{"formula": "fluorinated ZnO(10-10) surface of wurtzite, 11.9 F per nm²", "case": "surface Zn atom (bonded to 2 F and O, and to F of the adsorbate; 1.2 Å below the adsorbate-free surface's top heavy atom; one of 2 alike) beside reacted ClF3 (split into ClF2 (on O and Zn) and F (on Zn)), at a coverage of 0.75/nm²", "xc": "HSE06 ΔSCF on r2SCAN+rVV10 geometries", "remark": "its lab check passed, but had no case like this; the surface is metastable, as it has a lower form; its calibration, in a metal, may not carry over; other products may be lower", "Zn 2p3/2 BE (vs. E_vac of the adsorbate-free surface, one-point calibration to experiment) [eV]": 1028.83}